MACE-MPA-0 (machine-learned potential) predicts that UGeS (I4/mmm) has a lowest q = 0 optical phonon frequency ν_opt (minus sign if imaginary) of 69.34 cm⁻¹.